* gas-phase reaction AlH3(AsH3) → AlH3 + AsH3: PBE0-D3(BJ) Al-As distance to the leaving ligand in the reactant 2.627 Å, total Wiberg-Mayer bond order to the leaving ligand 0.55, relaxed force constant of the bond that breaks 50 N/m, Bader charge on the leaving ligand in the reactant 0.03 e, electronic dissociation energy to unrelaxed fragments 72 kJ/mol